With transition-state theory on rev-vdW-DF2//r2SCAN+rVV10, we obtain for the reaction MoOF4 → MoOF3* + F* (opening one of the surface's Si-O bonds) on methylated amorphous SiO2 (a model of SiOCH), with 2.8 Si-CH3 and 1.4 OH per nm² (1.45 nm² cell, gas at 10 Pa) (remark: this method missed its lab check on sticking probabilities; a higher saddle may lie on the way; one patch of a glass that a learned potential made; the product can fall back, so it assumes a further step that takes 1 s; the slab may have a lower form; with estimated vibrations) a log10 of the net rate per site in s⁻¹ at 150 °C, ignoring competing reactions of -14.6, a log10 of the net rate per site in s⁻¹ at 250 °C, ignoring competing reactions of -14.5, a log10 of the net rate per site in s⁻¹ at 350 °C, ignoring competing reactions of -14.4 and a log10 of the net rate per site in s⁻¹ at 450 °C, ignoring competing reactions of -14.3.
Calculations on the reaction O-H* + WF6 → O-WF5* + HF at a full inhibitor layer of aniline (bound by aniline + OH* → C6H6N* + H2O; 4.5 per nm²), less one molecule per cell, on amorphous Al2O3 with 7.2 OH per nm² (1.11 nm² cell, gas at 10 Pa) with transition-state theory on optB88-vdW//r2SCAN+rVV10 (remark: not checked against measurements; from a constrained structure, not a true saddle; one patch of a glass that a learned potential made; other bonds change too; the slab has a lower form; the true top may be higher; with estimated vibrations) yield a log10 of the net rate per site in s⁻¹ at 250 °C, ignoring competing reactions of -10.1, a log10 of the net rate per site in s⁻¹ at 400 °C, ignoring competing reactions of -8.0 and a log10 of the net rate per site in s⁻¹ at 550 °C, ignoring competing reactions of -6.6.
Calculations on the reaction C6H4N3* + H2 → benzotriazole + H* at a full inhibitor layer of benzotriazole (bound by benzotriazole + NH2* → C6H4N3* + NH3; 3.4 per nm²) on a-Si3N4 surface bearing 4.3 NH2 groups and 4.3 NH groups per nm² (1.16 nm² cell, gas at 10 Pa) with transition-state theory on r2SCAN+rVV10 (remark: this method missed its lab check on layers' densities and losses; its edge-sharing tetrahedra may be unusually reactive; one patch of a glass that a learned potential made; the loss may only thin the layer; the slab has a lower form) yield a log10 of the net rate per site in s⁻¹ at 150 °C, ignoring competing reactions of -25.1, a log10 of the net rate per site in s⁻¹ at 250 °C, ignoring competing reactions of -19.9, a log10 of the net rate per site in s⁻¹ at 350 °C, ignoring competing reactions of -16.3 and a log10 of the net rate per site in s⁻¹ at 450 °C, ignoring competing reactions of -13.8.